Computed values

crystal	symmetry	system	theory	remark	d(Zr–N) of the most stretched bond at tensile strain ε = 22.5% [Å]	d(Zr–N) of the most stretched bond at tensile strain ε = 25% [Å]	d(Zr–N) of the most stretched bond at tensile strain ε = 27.5% [Å]	d(Zr–N) of the most stretched bond at tensile strain ε = 30% [Å]	d(Zr–N) of the most stretched bond at tensile strain ε = 32.5% [Å]	d(Zr–N) of the most stretched bond at tensile strain ε = 35% [Å]
ZrN	Fm-3m	under a constant hydrostatic pressure of 4 GPa, in tension along [111], other stresses relaxed, stress and strain counted from the hydrostatic state	r²SCAN	past the first instability in r2SCAN	2.407	2.427	2.448	2.469	2.491	2.514